DFT results

Task: estimate the DFT (r2SCAN) result for Tl2SrO4 (Pnma).
Answer: E_g^dir (r2SCAN starting bands) 0.52 eV

Q: What does DFT (r2SCAN) give for Bi4O4Se3 (Amm2)?
A: The E_g^dir (r2SCAN starting bands) is 1.37 eV.